Within r2SCAN+rVV10, the reaction O-H* + Hf(NMe2)4 → O-Hf(NMe2)3* + HNMe2 (Hf(NMe2)4 = tetrakis(dimethylamido)hafnium) at a full inhibitor layer of (dimethylamino)trimethylsilane (bound by SiMe3(NMe2) + H* → SiC3H9* + C2H7N; 3.9 per nm²), less one molecule per cell, on a-Ta2O5 with a surface OH coverage of 4.7 per nm² (cell footprint 1.27 nm²) (remark: not checked against measurements; an unconfirmed saddle; one patch of a glass that a learned potential made; the slab has a lower form) is found to have a transition-state energy (relative to the separated reactants) of -0.43 eV and an activation barrier (from the adsorbed state) of 0.17 eV.

Within r2SCAN ΔSCF, Sn on Si's site in beta-Si3N4 (space group P63/m) (charge 0, atom: N with 3 Si at 1.75 to 1.76 Å, 3.0 Å from the defect) (remark: such values missed their lab check) is found to have a core-level N 1s binding-energy shift (relative to the same site in the perfect crystal) of 0.24 eV, a core-level N 1s binding-energy shift (relative to the mean over N's sites in the perfect crystal) of 0.34 eV, an initial-state part of the N 1s shift (relative to the same site in the perfect crystal) of 0.34 eV and a final-state (screening) part of the N 1s shift (relative to the same site in the perfect crystal) of -0.10 eV.

the anatase polymorph of TiO2 with 1 La and 1 Ta incorporated substitutionally at Ti sites for every 8 formula units (lowest in energy of the arrangements tried, relaxed to σij = 0, P1 space group, ideal anatase frame with a ≤ b, one domain, fixed-strain response at 0 K) was studied in DFT (LDA) (remark: the same calculation in r2SCAN+rVV10 missed its lab check; the cell is polar, so this may be a frozen ferroelectric's response), where its permittivity between fields of ±1 MV/cm (along a) equals 40.8, its polarization induced by 1 MV/cm (along a, in the stiffer sense) equals 3.41 μC/cm², its energy density stored at 1 MV/cm (along a, in the stiffer sense) equals 1.68 J/cm³, its polarization induced by 1 MV/cm (along a, in the softer sense) equals 3.63 μC/cm² and its energy density stored at 1 MV/cm (along a, in the softer sense) equals 1.83 J/cm³.

a parallel bilayer of WS2 with its upper layer shifted 1/6 of the cell's long diagonal from AbA AbA stacking (at -1% biaxial strain, sites lettered from the bottom, anions in capitals, AbA BcB is at 1/3) was studied in r2SCAN+rVV10 (remark: not checked against measurements), where its energy relative to AbA BcB stacking equals 39.71 meV per unit cell, its interlayer spacing between the facing atomic planes equals 3.476 Å and its electrostatic potential step (vacuum above minus below) equals -8.3 mV.

Within DFT-r2SCAN, Tl at the Σ9 (221)[1-10] symmetric tilt grain boundary in fcc Au (one solute atom per 0.77 nm²) (remark: this method missed its lab check) is found to have a segregation energy from a substitutional site in bulk Au (negative if bound) (most stable site) of -0.42 eV.

Within B2GP-PLYP-D3(BJ)//ωB97X-D3(BJ), gaseous WOI (name: iodooxotungsten) (remark: not checked against measurements; a ground state's spin is unsure; probably a little low, as the bonds to iodine come out too short) is found to have an anion vertical detachment energy of 1.93 eV.

F at an interstitial site (F_i) in N1 Ti1 (space group Fm-3m, No. 225) (lowest-energy site, F coordinated by 4 Ti and 4 N) was studied in DFT-r2SCAN (remark: rough, from a coarse k-mesh), where its relaxation volume equals 12.9 Å³.

Within CCSD(T)//PBE0-D3(BJ), the gas-phase reaction InEt3 + H2O → InEt2(OH) + C2H6 (remark: not checked against measurements) is found to have a reaction enthalpy at 298 K of -77.6 kJ/mol.